{"formula": "aminated monoclinic HfO2(001), with 3.8 bridging NH2 and 3.8 bridging OH per nm²", "case": "surface Hf atom (bonded to 6 O, and to O of the adsorbate; 1.6 Å below the adsorbate-free surface's top heavy atom) beside reacted CO2 (turned into CH2NO2 (with NH2 from the slab, on Hf)), coverage 0.95 per nm²", "xc": "PBEsol ΔSCF on r²SCAN+rVV10 geometries", "remark": "its lab check passed, but had no case like this; the surface is metastable, as it has a lower form; its calibration, in a metal, may not carry over; other products may be lower; less sure for a transition metal in a compound", "core-level Hf 4f7/2 binding energy (from the vacuum level of the adsorbate-free surface, calibrated to one measured line) [eV]": 20.69}
{"formula": "ligand-transfer intermediate in the gas-phase reaction Zr(C2H5)Cl3 + Zn(C2H5)2 → Zr(C2H5)2Cl2 + Zn(C2H5)Cl", "case": "singlet spin state, has both the bonds the reaction breaks and those it forms, lies off the path", "xc": "ωB97X-D3(BJ)", "entropy at 298 K and 1 bar relative to the separated reactants [J/(mol K)]": -210.5, "Zr-C distance (additional bond between the two reactants) [Å]": 2.58, "Zr-C Mayer bond order (additional bond between the two reactants)": 0.26, "Zr-H distance (additional bond between the two reactants) [Å]": 2.15, "Zr-H Mayer bond order (additional bond between the two reactants)": 0.16, "Cl-Zn distance (additional bond between the two reactants) [Å]": 2.47}
{"formula": "LaF3(0001) surface", "case": "reaction La* + 3 F* + 2 CH3SH(g) → La vacancy + LaF(SCH3)2(g) + 2 HF(g) at a top La atom (originally bonded to 9 F), periodic surface cell, 1.33 nm² in area", "xc": "RPBE//r²SCAN+rVV10", "remark": "r2SCAN+rVV10 missed its lab check on which materials etch", "overall reaction energy per atom removed [eV]": 5.06}
{"formula": "GaN", "sg": "#186", "case": "Cd replacing Ga at a screw-type threading dislocation with a c-type Burgers vector, b = [0001], line direction [0001], lowest-energy core found, one defect every 10.4 Å along the line", "xc": "DFT-r2SCAN", "distance from Cd to its nearest atom (at the core, charge 0) [Å]": 2.20, "Löwdin charge of Cd (at the core, charge 0) [e]": 1.55, "distance of its best site from the core's centre (charge 0) [Å]": 2.6, "excess Voronoi volume of its best site in the clean core (charge 0) [%]": 2.4}
{"formula": "F⁻-induced Ge-Ge bond breaking in GeH2(GeH3)-GeH3 (a germanium cluster model) in water", "case": "no additional explicit waters, 1 M etchant, direct pathway without adduct formation", "xc": "ωB97M-V/C-PCM//B3LYP-D4", "remark": "this method missed its lab check; rough, as its top isn't a saddle; with so few waters the barrier may be far off; ωB97M-V's barriers for Ge and SiGe are far above those from measured etch rates", "Gibbs energy barrier at 25 °C (largest rise from the reactants or any minimum reached first) [kJ/mol]": 61.6, "log10 of the Eyring rate per bond in s⁻¹ (25 °C, 1 mol/L of etchant)": 2.0}
{"formula": "a-In-Ga-O (cation ratio In:Ga = 3:1)", "case": "O atom (bonded to 2 In and 1 Ga; 3.80 Å from the defect) at interstitial H (charge -1; as a hydroxyl; nearest metals Ga at 2.4 Å, In at 2.4 Å, In at 2.5 Å, In at 2.7 Å and In at 3.5 Å)", "xc": "LAK on r²SCAN geometries", "remark": "such values missed their lab check; a learned potential made the glass; metals trap two of the electrons, and in HSE06 such forms are almost never as stable as charge +1; includes a lasting rearrangement of the glass", "quadrupole coupling C_Q of ¹⁷O [MHz]": 4.89}
{"formula": "β-Si3N4", "case": "hafnium–germanium defect pair (HfSi–GeSi), total spin moment of 1 μB in the -1 charge state and 0 μB in the -2 charge state, with a metastable structure in the -1 charge state", "xc": "HISS", "remark": "it has rearranged away from the named sites; one charge is never the lowest (negative U)", "mass-weighted displacement ΔQ between the charge states (-1/-2) [amu^½ Å]": 16.05, "largest displacement of an atom between the charge states (-1/-2) [Å]": 1.11}
{"formula": "hexagonal BN", "case": "carbon–boron defect pair (CN–BN), at the measured lattice, charge 0, spin 1/2, about C1 symmetry, nucleus: N with 3 B at 1.47 to 1.48 Å, 2.76 Å from the atom with the most spin", "xc": "DFT-HSE06", "remark": "the sign means little, as η is near 1", "quadrupole coupling eQVzz/h of ¹⁴N [MHz]": -0.48, "field-gradient asymmetry η": 0.94}
{"formula": "F elimination from adsorbed SiH2F2 to adsorbed SiH2F on Si-terminated ZrSi2(021) (lattice axes c < a < b)", "xc": "rev-vdW-DF2", "remark": "this method missed its lab check; DFT didn't follow the whole path", "activation barrier from the adsorbed reactant [eV]": 0.35, "energy of the transition state relative to the gas-phase reactant [eV]": 0.01}
{"formula": "a Si vacancy near the interface of Si3N4 on Si(001)", "case": "3.8 Å into the Si from interface 1, at a site bonded to 4 Si", "xc": "DFT-r2SCAN", "remark": "one site in one model; the defect moves or rebonds away from this site; includes a wider rearrangement of the stack; the carrier is trapped on other atoms nearby; not converged with the cell's size; the same calculation in HSE06 missed its lab check", "effective correlation energy U (charge +1) [eV]": -0.03}
{"formula": "p(2×2) buckled-dimer reconstruction of clean Ge(100)", "case": "band of the rock of CH3 bonded to Si (mixed with the antisymmetric Si-C stretch of CH3 bonded to Si; the 3rd highest in wavenumber of 3 such; 2 modes per cell) at the reacting site after the step SiMe3(NMe2) → SiMe3* + NMe2*, computational cell 1.3 nm² in area", "xc": "r²SCAN+rVV10", "remark": "not checked against measurements; the product may have lower forms", "infrared intensity (per cell, field normal to the surface) [km/mol]": 0.2}
{"formula": "the reaction Al(CH3)3Cl* → Al(CH3)2Cl* + CH3* on Mo(321)", "xc": "rev-vdW-DF2", "remark": "this method missed its lab check; no saddle, as the path falls straight to the products; further bonds break past the saddle; the top lies below the separated reactants or products", "energy of the proposed path's top above the adsorbed reactant [eV]": -0.02}
{"formula": "pre-reaction complex of the gas-phase oxygen-atom transfer IrCl3 + N2O → IrOCl3 + N2", "case": "triplet state", "xc": "PBE0-D3(BJ)//ωB97X-D3(BJ)", "remark": "not checked against measurements; strong spin-orbit coupling is left out", "enthalpy at 298 K relative to the separated reactants [kJ/mol]": -32.8}
{"formula": "H transfer from adsorbed HCOOH to the surface, leaving adsorbed HCOO, on Rh(111) already bearing 1.9 MeCp ligands per square nanometer", "case": "slab area 1.57 × 10⁻¹⁴ cm² per cell", "xc": "harmonic transition-state theory on optB88-vdW//rev-vdW-DF2", "remark": "the same calculation in rev-vdW-DF2 missed its lab check on clean surfaces' barriers; any barrier to entering the layer is left out", "log10 of the reaction probability per collision from the gas (300 °C, if the layer doesn't block it)": 0.0}
{"formula": "luzonite Ga0.75Al0.25As", "case": "substitutional chromium impurity at the aluminum site (CrAl), ordered alloy", "xc": "DFT-r2SCAN", "unpaired electrons (charge +1)": 2, "unpaired electrons (charge 0)": 3, "unpaired electrons (charge -1)": 4, "unpaired electrons (charge -2)": 5, "local moment on the Cr atom (charge +1, in its PAW sphere) [μB]": 2.59, "local moment on the Cr atom (charge 0, in its PAW sphere) [μB]": 2.91}
{"formula": "4H-SiC", "sg": "#186", "case": "substitutional gallium impurity at the carbon site (GaC), 4H structure, orientationally averaged, h site of the C sublattice, charge-neutral, 1 unpaired spin, 1×10²⁰ defects per cm³", "xc": "r²SCAN + T-matrix and Boltzmann transport", "remark": "this method missed its lab check; leaves out scattering by the defect's spin or reorientation; rough, as its electronic state depends on the k-points", "lattice thermal conductivity at 200 K [W/(m K)]": 198, "lattice thermal conductivity at 400 K [W/(m K)]": 101, "lattice thermal conductivity at 600 K [W/(m K)]": 72.5}
{"formula": "a-InGaZnO (In:Ga:Zn = 2:3:1)", "case": "O atom (bonded to 3 Ga; 3.72 Å from the defect) at interstitial H (charge +1; as a hydroxyl; nearest metals Ga at 2.4 Å, Ga at 2.6 Å, In at 2.7 Å, Ga at 2.8 Å and Ga at 3.0 Å)", "xc": "LAK on r²SCAN geometries", "remark": "such values missed their lab check; a learned potential made the glass", "quadrupole coupling C_Q of ¹⁷O [MHz]": 5.18}
{"formula": "initially bare TiN(100), after adsorbing 2.8 S per nm²", "case": "reaction H2S(g) → S(surface) + H2(g), 0.71 nm² cell", "xc": "r²SCAN+rVV10", "remark": "not checked against measurements; a rebuilt layer, which a real surface needn't reach", "mean reaction energy (from zero up to this coverage) [eV]": -0.75}
{"formula": "reaction Ni(CH2CHCH2)(Cp)* → Ni(cyclo[CCHCHCHCH])(CH2CHCH2)* + H* on Ni-terminated δ-Ni2Si(100) (axes b < a < c) precovered with 4.8 I per nm²", "case": "slab area 1.05 × 10⁻¹⁴ cm² per cell", "xc": "harmonic transition-state theory on RPBE//rev-vdW-DF2", "remark": "the layer rearranges into a higher form than its reference, and a lower one may exist; may be too fast, as any rise to the separated fragments isn't counted; the reactant is unbound in this method, so this means little", "log10 of the forward rate constant in s⁻¹ (200 °C)": -17.5, "log10 of the forward rate constant in s⁻¹ (300 °C)": -12.4, "log10 of the forward rate constant in s⁻¹ (400 °C)": -8.8}
{"formula": "short-circuited RhAl/KNbO3/RhAl (001) heterostructure with Rh-terminated RhAl and with KNbO3 in the tetragonal P4mm phase", "case": "thickness 16 cation planes, NbO2 at the lower interface and KO at the upper, CsCl-type RhAl electrodes at the film's in-plane lattice constant, abrupt interfaces, one domain, P↑ pointing at the top interface", "xc": "r²SCAN+rVV10", "remark": "not checked against measurements; the electrode is strained by up to 5.6%", "out-of-plane strain in the film's middle (relative to the bulk at the same in-plane lattice) [%]": -0.1}
{"formula": "monoclinic ZrO2", "sg": "P21/c", "case": "F on O's site next to Y on Zr's site, charge -1, spin 1/2, on the O site with 3 Zr at a mean 2.09 Å, about C1 symmetry, nucleus: Zr with 7 O at 2.05 to 2.30 Å, 3.31 Å from the atom with the most spin", "xc": "r²SCAN on HSE06 geometries", "remark": "hardly checked against measurements for such a metal; the orbital term is left out, and may be large; the isotropic part lacks core polarization; in a test radical the isotropic part was over 25% off the all-electron value", "axial ⁹¹Zr hyperfine coupling b (A∥ = a + 2b) [MHz]": -1.71}
{"formula": "the aqueous oxidation of the Ge-Ge bond of Ge(SiH3)2(OH)-GeH3 (a cluster model of SiGe) by H2O2", "case": "3 further explicit waters, etchant at 1 mol/L, an alternative to the lowest path found, multistep oxidation", "xc": "PBE0-D3(BJ)/SMD//B3LYP-D4", "remark": "this method missed its lab check; ωB97M-V's barriers for Ge and SiGe are far above those from measured etch rates", "Gibbs energy barrier at 25 °C (largest rise from the reactants or any minimum reached first) [kJ/mol]": 146.6}
{"formula": "amorphous In-Ga-Zn oxide (In:Ga:Zn = 1:2:1)", "case": "O atom (neighbours Ga at 1.88 Å (which has 4 O), Zn at 2.00 Å (4 O), Zn at 2.06 Å (4 O), In at 2.37 Å (7 O)), defect-free, quenched sample 5, 1 eV broadening, energy scale calibrated to ZnO's measured peak", "xc": "LAK with a full core hole on r²SCAN geometries", "remark": "such values missed their lab check; a learned potential made the glass", "onset of the O K-edge absorption (where the cross-section reaches 0.25 Mb) [eV]": 532.26, "centroid of the O K-edge absorption (over 528 to 548 eV) [eV]": 538.31, "peak energy of the O K-edge absorption (1st of 3 peaks) [eV]": 534.5, "peak energy of the O K-edge absorption (2nd of 3 peaks) [eV]": 537.6, "peak energy of the O K-edge absorption (3rd of 3 peaks) [eV]": 544.2}
{"formula": "interstitial hydrogen near the interface between amorphous La2O3 and the underlying amorphous SiO2", "case": "layer: amorphous La2O3, distance from interface 2: 3.0 Å, bonded atoms: 1 La + 1 O (charge +1), 3 La (charge -1)", "xc": "HISS", "remark": "one site in one model; a metastable level in HSE06; the H stays a proton, with its electrons on the stack's own atoms; not converged with the cell's size; its depth differs with its charge; the same calculation in HSE06 missed its lab check", "transition level above valence band of amorphous La2O3 (0/-1) [eV]": 2.03}
{"formula": "the aqueous cleavage of the Sc-N bond of Sc(OH)F(H2O)-NHSc(OH)2(H2O) (a cluster model of ScN) by OH⁻", "case": "3 further explicit waters, etchant at 1 mol/L, hydrolysis", "xc": "LC-ωPBE-D3(BJ)/SMD//B3LYP-D4", "remark": "this method missed its lab check; includes the metal's uptake of water; the metal may hold too few waters; forms with a further bridge, which can be much lower, were left out", "Gibbs energy of the reactant complex relative to the separated reactants (25 °C) [kJ/mol]": -82.4, "Gibbs energy of the transition state relative to the separated reactants (Sc-N breaks and H transfer, 25 °C) [kJ/mol]": -36.3, "Gibbs energy of the product complex relative to the separated reactants (25 °C) [kJ/mol]": -139.6}
{"formula": "the aqueous cleavage of the Si-Si bond of SiH(SiH3)(OH)-SiH3 (a cluster model of silicon) by F⁻ with NH4⁺", "case": "3 further explicit waters, etchant at 1 mol/L, its parts already together, an alternative to the lowest path found, associative path", "xc": "ωB97M-V/C-PCM//B3LYP-D4", "remark": "this method missed its lab check", "Gibbs energy barrier at 25 °C (largest rise from the reactants or any minimum reached first) [kJ/mol]": 62.7}
{"formula": "bilayer of HfSSe (S-Hf-Se from the bottom) on HfSSe (Se-Hf-S from the bottom) in AcB CaB stacking", "case": "stacking sequence read from the bottom up, capital letters denote anions", "xc": "rev-vdW-DF2", "remark": "not checked against measurements; sensitive to the choice of valence shells", "interlayer spacing between the facing atomic planes [Å]": 3.019}
{"formula": "OH⁻-mediated Si–N bond breaking with N(CH3)4⁺ participation in the SiCN model compound Si(CH3)3-NHSiH3 in water", "case": "extra explicit H2O: 3, etchant: 1 mol/L, preassociated, mechanism: associative", "xc": "PBE0-D3(BJ)/SMD//B3LYP-D4", "remark": "this method missed its lab check; the change with temperature is unreliable; ωB97M-V's Si-N barriers are far below those from measured etch rates", "log10 of the Eyring rate per bond in s⁻¹ (80 °C, 1 mol/L of preassociated etchant)": -2.6}
{"formula": "Co atom dissolved interstitially in amorphous Al3O3N", "case": "q = +2, midgap Fermi level, mean over the most stable site in each supercell", "xc": "r²SCAN+rVV10 on r²SCAN geometries", "remark": "not checked against measurements; a learned potential made the glass; the glass settled further in some cells", "solution energy (against bulk Co) [eV]": 2.19, "solution energy (against a free Co atom) [eV]": -2.71}
{"formula": "β-Ga2O3", "case": "lithium–iron defect pair (LiGa–FeGa), charge 0, spin 5/2, on the Ga site with 4 O at a mean 1.84 Å and the Ga site with 6 O at a mean 2.00 Å, about C1 symmetry, nucleus: Ga with 6 O at 1.92 to 2.09 Å, 5.61 Å from the atom with the most spin", "xc": "DFT-HSE06", "quadrupole coupling eQVzz/h of ⁶⁹Ga [MHz]": 13.5, "field-gradient asymmetry η": 0.18, "net spin on the atom (in its Voronoi cell) [electrons]": -0.006, "net s spin on the atom (in its PAW sphere) [electrons]": -0.004, "net p spin on the atom (in its PAW sphere) [electrons]": -0.007}
{"formula": "Al(CH3)2Cp adsorbed on Al-terminated NiAl(100)", "xc": "r²SCAN+rVV10//rev-vdW-DF2", "remark": "the same calculation in rev-vdW-DF2 missed its lab check on binding energies; an adsorbate's ring lies on the surface, and has nearly left its metal", "harmonic free energy of adsorption at 10 Pa (200 °C) [eV]": -1.28, "harmonic free energy of adsorption at 10 Pa (300 °C) [eV]": -0.95, "harmonic free energy of adsorption at 10 Pa (400 °C) [eV]": -0.63}
{"formula": "bare Co(0001)", "case": "C atom (in CH3; bonded to 3 H, and to 3 Co of the surface) of reacted AlHMe2 (split into CH3Al (on Co), H (on Co) and CH3 (on Co)), coverage 1.19 per nm²", "xc": "r²SCAN on r²SCAN+rVV10 geometries", "remark": "other products may be lower", "Bader charge of C (ground state) [e]": -0.45, "Bader charge of C (with the core hole, counting its charge) [e]": -1.24, "adsorbate's gain of Bader electrons with the core hole (which overstates the charge transfer)": 0.64}